DFT results

* KNbO₃/Ag₀.₅K₀.₅NbO₃ heterojunction (substrate: AgTaO₃(001)): a dielectric-dependent hybrid + SOC Ev(KNbO₃) - Ev(K₀.₅Ag₀.₅NbO₃) -0.405 eV, calculated band gap Eg of KNbO₃ 2.962 eV, calculated band gap Eg of Ag0.5K0.5NbO3 2.677 eV
* PtTeSe/WTeS van der Waals heterostructure: r2SCAN+rVV10 with HSE06 band edges Ec(PtTeSe) - Ec(WTeS) -0.150 eV
* bixbyite-structured Sc₂O₃ (110) with a Ga (010) overlayer: r2SCAN+rVV10 (remark: this method failed a lab check: a work of adhesion's change between two substrates) work of separation 0.87 J m⁻², adhesion work (no more than twice the surface energy of the metal) 0.87 J m⁻², angle of contact 110 degrees
* Pca21 HfO2(210) on P-6m2 WC(11-20): r2SCAN+rVV10 (remark: this method missed its lab check) static relative permittivity of the film normal to the interface 19.6
* MoSi2 on Si(111), with segregated Be: r2SCAN meta-GGA interfacial energy 1.73 J m⁻²
* GaN/amorphous Al₀.₆Hf₀.₄O₁.₂₄N₀.₃₁ interface: r2SCAN with hybrid band edges (remark: a learned potential made the glass; this method failed a lab check: barrier for electrons) conduction band offset (Al₀.₆Hf₀.₄O₁.₂₄N₀.₃₁ relative to GaN) 2.12 eV
* C₄₉-TiSi₂/Si (111), with interfacial La: r2SCAN meta-GGA interfacial energy 0.99 J m⁻²
* SiO₂ (001) (α-cristobalite type) with a Cu₃Au (111) overlayer: r2SCAN+rVV10 film–substrate separation 1.59 Å